DFT results

[HSE06] InGaTeO6 [P312]: magnetic moment per atom = 0.00 Bohr magnetons per atom
[r2SCAN] orthorhombic Sc2GeS5 [#44]: magnetic moment per atom = 0.00 Bohr magnetons per atom
[HSE06+D3] hexagonal Na2MgSn [#194]: magnetic moment per atom = 0.00 Bohr magnetons per atom
[r2SCAN] trigonal ZrTi4Mo [#164]: magnetic moment per atom = 0.00 Bohr magnetons per atom
[r2SCAN] CoNi4Be8 [I4/mmm] (remark: the magnetic order is undecided): magnetic moment per atom = 0.07 Bohr magnetons per atom
[r²SCAN+rVV10] rhombohedral MgIn2Cl6 [#146]: magnetic moment per atom = 0.00 Bohr magnetons per atom
[r2SCAN] tetragonal MgRuPdSb [#129]: magnetic moment per atom = 0.00 Bohr magnetons per atom
[r2SCAN] monoclinic Mn2HTe [#4]: magnetic moment per atom = 0.00 Bohr magnetons per atom
[r2SCAN] tetragonal Ti2CuSn4 [#127]: magnetic moment per atom = 0.00 Bohr magnetons per atom
[r²SCAN+rVV10] hexagonal Sr5AuBi3 [#193]: magnetic moment per atom = 0.00 Bohr magnetons per atom
[r2SCAN] tetragonal KBa5Ru2H12OF [#83]: magnetic moment per atom = 0.00 Bohr magnetons per atom
[r2SCAN] LiGaTiGeO6 [Cm]: magnetic moment per atom = 0.00 Bohr magnetons per atom
[HSE06] monoclinic aluminium titanate [#8]: magnetic moment per atom = 0.00 Bohr magnetons per atom
[r2SCAN] orthorhombic NaCa2AlSe4 [#31]: magnetic moment per atom = 0.00 Bohr magnetons per atom
[r²SCAN+D4] rhombohedral YBi2Se4 [#166]: magnetic moment per atom = 0.00 Bohr magnetons per atom
[r2SCAN] hexagonal Ti2Nb2V3Zn5 [#187] (remark: the magnetic order is undecided): magnetic moment per atom = 0.14 Bohr magnetons per atom